DFT results

Within MS-B86bl, Mn2NiO8 (P-3, No. 147) is found to have a me* of 1.68 m₀.
Within LDA, a sheet of BiSb5SeTe8 (Cm) (1 layer) is found to have a me* of 0.10 m₀.
Within LDA, a sheet of At2Br (C2) (3 layers) is found to have a me* of 0.45 m₀.
Within vdW-DF-C09, AgNCO (P2_1/m, No. 11) (remark: doubtful) is found to have a me* of 2.02 m₀.
Within rev-vdW-DF2, W2MoSeS3Te2 (Cm, No. 8) is found to have a me* of 0.63 m₀.
Lu2ZrTiO7 (Imma, No. 74) was studied in revTPSS, where its me* equals 0.65 m₀.
Au2HgGeS4 (Pmn2_1, No. 31) was studied in r²SCAN, where its me* equals 0.55 m₀.
Cs2TiClBr5 (I4mm, No. 107) was studied in r²SCAN+SOC (remark: doubtful), where its me* equals 2.55 m₀.
YScGa2O6 (P-3) was studied in GGA-PBEsol, where its me* equals 0.40 m₀.
A 2D sheet of SnGeS3 (P2_1/c, No. 14) (1L nanosheet) was studied in LDA, where its me* equals 0.72 m₀.
A sheet of AsP5 (Cm) (2 layers) was studied in rev-vdW-DF2, where its me* equals 0.17 m₀.
Within LDA, Cs2K2SnGeF12 (C2, No. 5) is found to have a me* of 0.77 m₀.
SnGe2Si5 (I-42m, No. 121) was studied in GGA-PBEsol, where its me* equals 0.19 m₀.
NaLiTa2S4 (P-3m1, No. 164) was studied in GGA-PBEsol, where its me* equals 0.50 m₀.
MgCd4S3Te2 (I-4m2) was studied in TM, where its me* equals 0.14 m₀.
CdSnS2 (P6_3mc, No. 186) was studied in HISS, where its me* equals 0.36 m₀.
ScSbTe3 (Pnma, No. 62) was studied in GGA-PBEsol (remark: doubtful), where its me* equals 1.12 m₀.
Bi2TeSe3Cl8 (P1, No. 1) was studied in vdW-DF-cx (remark: doubtful), where its me* equals 3.78 m₀.
Within MVS, LiO2Cl (P4_2/ncm, No. 138) is found to have a me* of 1.10 m₀.
A 2D sheet of GeBiTe3 (P-31m, No. 162) (1L nanosheet) was studied in HSE06+D3(BJ), where its me* equals 0.12 m₀.
chalcopyrite cadmium silicon arsenide (I-42d, No. 122) was studied in HSE12, where its me* equals 0.09 m₀.
RbAgF2 (R-3m, No. 166) was studied in HSE, where its me* equals 0.97 m₀.
Within r²SCAN, BaPb4Te2S3 (Imm2, No. 44) is found to have a me* of 0.25 m₀.
A sheet of TiSnPtS6 (R3) (3 layers) was studied in r²SCAN+D3(BJ), where its me* equals 0.99 m₀.
Al4Se5S (Cm, No. 8) was studied in rVV10, where its me* equals 0.20 m₀.
Within HSE, Cs2Mg2Zn6As3P3 (C2, No. 5) is found to have a me* of 0.24 m₀.
Within GGA-PBEsol, TeSe2O6 (P2_1/c, No. 14) is found to have a me* of 0.37 m₀.
Within HSE, MgZn2P2 (P-3m1, No. 164) is found to have a me* of 0.22 m₀.
A 2D sheet of Mo2Se3Te (C2/m, No. 12) (1L nanosheet) was studied in optB88-vdW, where its me* equals 0.65 m₀.
potassium tetrachloroferrate(III) (P2_1/c, No. 14) was studied in GGA-PBEsol (remark: doubtful), where its me* equals 5.46 m₀.
ScGaAlP3 (C222) was studied in HSE, where its me* equals 0.57 m₀.
Within r²SCAN, silver gallium sulfide (Pna2_1, No. 33) is found to have a me* of 0.18 m₀.